Q: What does DFT (PBEsol) give for ruthenium impurity at the CSL Σ3 (112)[1-10] symmetric tilt boundary in face-centred cubic iridium (one solute atom per 0.72 nm²) (remark: only its sign in r2SCAN was checked against measurements)?
A: The Rice-Wang ΔW_sep per solute, most favorable free-surface site on either side of the fracture (< 0 embrittling) is -0.05 eV.

Task: estimate the r2SCAN meta-GGA result for the (Oᵢ–Mg_Si) defect complex in 4H-SiC in P6₃mc (4H polytype, charge +1, Cs symmetry, atom: the defect's O, with 1 C, 1 Si and 1 Mg as neighbours).
Answer: largest eigenvalue of the on-site force-constant matrix (all other atoms held fixed) 48.0 eV/Å², on-site IFC (intermediate axis, other atoms fixed) 20.9 eV/Å² and on-site force constant along the softest direction (all other atoms fixed) 4.65 eV/Å²

Q: What does HSE06 hybrid DFT give for the (Si_Al–Sc_Al) defect complex in wurtzite AlN in P6₃mc (in its lowest form at each charge) (remark: not checked against measurements)?
A: The E(0/-) - E_VBM is 5.28 eV, the pressure derivative of the (0/-1) level position above the valence-band maximum is 18 meV/GPa and the rate of change with pressure of EC − ET for the (0/-1) level is 25 meV/GPa.

Task: estimate the RPBE on r2SCAN geometries result for the recoil ejection of SiH from the surface of initially bare Si(111), with adatoms and rest atoms (2×2), then modified (added H: 1.3 per nm²) (kick along the outward normal to the group SiH as a whole, which has 3 Si-Si bonds to the surface and whose Si lies 1.49 Å below the highest atom, 1.54 nm² cell at 0 K) (remark: the same calculation in r2SCAN missed its lab check on differences between elements' cohesive energies).
Answer: energy cost of removing a neutral SiH group with both fragment and surface held rigid 6.14 eV

Q: What does r2SCAN with a full core hole give for an O atom (of a hydroxyl; neighbours In at 2.09 Å (which has 5 O), In at 2.28 Å (6 O), In at 2.41 Å (6 O); H at 0.972 Å; 0.97 Å from the defect) at interstitial H (charge +1; as a hydroxyl; nearest metals In at 2.5 Å, In at 2.5 Å, In at 2.8 Å, In at 3.0 Å and In at 3.3 Å) in amorphous InGaZnO_x (In/Ga/Zn molar ratio 4/1/1) (1 eV broadening, energy scale calibrated to ZnO's measured peak) (remark: such values missed their lab check; a learned potential made the glass)?
A: The O K-edge XANES onset energy at σ = 0.25 Mb is 533.14 eV, the O K-edge absorption centroid position in the 528–548 eV window is 539.33 eV, the energy position of peak 1 of 3 in the O K-edge X-ray absorption near-edge structure is 535.7 eV, the position of the 2nd of 3 oxygen K-edge absorption peaks is 538.0 eV and the photon energy at the 3rd of 3 O K-edge absorption maxima is 540.7 eV.

Task: estimate the r2SCAN meta-GGA result for diamond (Fd-3m) with Sn on 3.12% of the C sites (5.5×10²¹ cm⁻³) (periodic array of neutral dopants, at the undoped r2SCAN lattice, no spin-orbit coupling) (remark: not checked against measurements).
Answer: calculated undoped band-gap energy Eg0 4.331 eV

Q: What does r2SCAN+rVV10 give for the band of the bend of CH bonded to two C (mixed with the C-C stretch of CH bonded to two C; the highest in wavenumber of 9 such; one mode per cell) at the reacting site after the step O-H* + SiPh(OMe)3 → O-SiPh(OMe)2* + MeOH on α-Al₂O₃(0001) (hydroxylated, bridging OH: 15.3 nm⁻²) (1.4 nm² cell) (remark: such values missed their lab check in r2SCAN+rVV10; the product may have lower forms)?
A: The ν̃_harm is 1515 1/cm and the ω_harm (D in place of H) is 1377 1/cm.

Q: What does CCSD(T) with measured sublimation enthalpies and rev-vdW-DF2's formation energy of the solid give for the reaction TiF₄(gas) + 4 SiH₂Cl₂(gas) ⟶ TiSi₂(solid) + 2 SiF₂(gas) + 8 HCl(gas)?
A: The ΔH_rxn(298 K) is 6.92 eV.

Task: estimate the PBE0-D3(BJ)//ωB97X-D3(BJ) result for the gas-phase dissociative ionization e⁻ + Co(NH2)(iPr-amd) → Co(iPr-amd)⁺ + NH2 + 2 e⁻ (iPr-amd: N,N'-diisopropylacetamidinato) (remark: not checked against measurements).
Answer: 0 K thermochemical threshold energy 9.35 eV

Q: What does HISS give for an O vacancy with added H near the interface of amorphous SiO2 on amorphous InGaZnO4 (model 2) (3.2 Å into the amorphous InGaZnO4 from interface 1) (remark: one site in one model; the defect moves or rebonds away from this site; an unsure charge correction; a lower structure may be missing; the passivant doesn't stay bonded at the defect; includes a wider rearrangement of the stack; not checked against measurements)?
A: The detachment energy of hydrogen as a free atom, with the charge state staying at +2 is 1.11 eV, the binding energy of H relative to a free H atom (positive if bound), Fermi level at the VBM of amorphous InGaZnO₄ is 5.72 eV and the detachment energy of hydrogen as a free atom when the Fermi level lies at midgap of amorphous InGaZnO₄ is 3.94 eV.

Task: estimate the r2SCAN meta-GGA result for Nb in Im-3m (in tension along [111], other stresses relaxed).
Answer: length of the most stretched Nb–Nb bond at 7.5% tensile strain 3.075 Å, length of the most stretched Nb–Nb bond at 10% tensile strain 3.147 Å, length of the most stretched Nb–Nb bond at 12.5% tensile strain 3.218 Å, length of the most stretched Nb–Nb bond at 15% tensile strain 3.290 Å, length of the most stretched Nb–Nb bond at 17.5% tensile strain 3.361 Å and length of the most stretched Nb–Nb bond at 20% tensile strain 3.433 Å

Q: What does DFT (PBEsol) give for diffusion of the pair of substitutional Mn and a vacancy on Si sites in bulk fluorite NiSi2 (remark: not checked against measurements)?
A: The activation energy for migration is 1.28 eV.

Task: estimate the HSE06 hybrid DFT result for interstitial H in amorphous In-Si-Zn oxide (In:Si:Zn = 3:1:2) (mean over 4 sites with 2 In around the site) (remark: a learned potential made the glass; not checked against measurements; in r2SCAN it would probably ionise first at some sites).
Answer: lowest single-jump barrier, M–H → M′–H, charge -1 1.07 eV

Q: What does r2SCAN on r2SCAN+rVV10 geometries give for a t-HfO₂ (101) slab in vacuum (P42/nmc, 6 cation layers) (indexed on a 3.6 × 3.6 × 5.2 Å cell, with 2 H2O taken up on each face, doped with 1 Si for Hf per 45 Å² cell, dopants in the middle layers) (remark: not checked against measurements; sensitive to the arrangement of H; its sign can depend on which middle layer the dopants took)?
A: The Δ(ΔE_vac) on doping (higher minus lower vacuum-level face of the undoped film) is -0.16 eV.

Q: What does PBE0-D3(BJ)/SMD//B3LYP-D4 give for the aqueous oxidation of the SiF₂-Si back bond at an edge site of an H-capped Si10 cluster modelling silicon (100), by H₂O₂ with HF (3 further explicit waters, etchant at 1 mol/L, its parts already together, multistep oxidation) (remark: this method missed its lab check)?
A: The Gibbs free energy barrier at 25 °C (largest rise from the reactants or any preceding minimum) is 48.2 kJ mol⁻¹ and the common logarithm of the transition-state theory (TST) rate per bond per second with 1 molar pre-associated etchant at 25 °C is 4.3.

Task: estimate the optB88-vdW//rev-vdW-DF2 result for the transformation of surface-bound Hf(NH₃)Cl₂ into surface-bound Hf(HCl)(NH₂)Cl on the hafnium/nitrogen-terminated (100) face of HfN (remark: the same calculation in rev-vdW-DF2 missed its lab check; only an estimate, as no saddle converged).
Answer: activation energy (Ea) relative to the adsorbed reactant state 1.63 eV